formula, symmetry, functional, static permittivity
Hf2SnGeO8, C222, DFT-r2SCAN, 10.6